Simulation summary

* orthorhombic CoAsTe (space group Pmn21): r²SCAN interband ε2 (0.5 eV) 0.36, interband ε2 (0.75 eV) 0.67, interband ε2 (1 eV) 3.6, interband ε2 (1.25 eV) 14, interband ε2 (1.5 eV) 19, interband ε2 (2 eV) 23
* hexagonal SmMgIn (space group P-62m): r²SCAN interband ε2 (0.5 eV) 23, interband ε2 (0.75 eV) 35, interband ε2 (1 eV) 41, interband ε2 (1.25 eV) 38, interband ε2 (1.5 eV) 34, interband ε2 (2 eV) 24